* Rb2SiF6 (Fm-3m), +0.5% uniaxial strain along [111]: GGA-PBEsol calculated direct band gap 7.290 eV
* ScCu2GaO4 (scandium copper gallium oxide) (P-3m1), ε_biax = -3% in the (0001) plane: GGA-PBE min. optical phonon freq. at Γ (imag. as negative) 53.56 cm^-1
* YZrS2 (R-3m), at 6 GPa: DFT-LDA N(E) within ~0.2 eV of E_F 0.446 states/eV per atom, ⟨v_F⟩ 7.733 10⁵ m/s
* ScSbSe2Te (P2/m): DFT-LDA cell volume per atom 26.6 Å^3/atom
* Sr2SbH (P4/mmm): GGA-PBEsol (remark: without LO-TO splitting) maximum zone-center phonon frequency (no LO-TO splitting) 680 cm^-1
* KLaTi2O6 (P4/mmm), +2% biaxial strain in the (001) plane: DFT-LDA cell volume per atom 11.8 Å^3/atom
* TaNbN2 (P-6m2): PET-OMat-S (machine-learned potential) cell volume per atom 11.0 Å^3/atom
* TlScS2 (thallium scandium sulfide) (P6_3/mmc), (0001)-plane biaxial strain: +2%, cell clamped out of plane: RPBE total energy per atom referenced to zero strain 6.152 meV per atom, average in-plane stress (tensile positive) 2.029 GPa
* LaH2Cl (P6/mmm): r²SCAN electron effective mass m* 0.79 m₀
* CuAlO2 (Pna21), +1% biaxial strain in the (010) plane: rigid-ion Morse (force field) (remark: doubtful: it relaxed to a cell whose proportions differ from the given one's by over 8%) total energy per atom referenced to zero strain 1.094 meV per atom, average in-plane stress (tensile positive) 1.962 GPa
* CaMgFeH6 (calcium magnesium iron hydride) (F-43m), ε_biax = -1.5% in the (110) plane: SevenNet-0 (machine-learned potential) cell volume per atom 8.5 Å^3/atom
* rock-salt vanadium carbide (Fm-3m): r²SCAN N(E) within ~0.2 eV of E_F 0.545 states/eV per atom, ⟨v_F⟩ 4.848 10⁵ m/s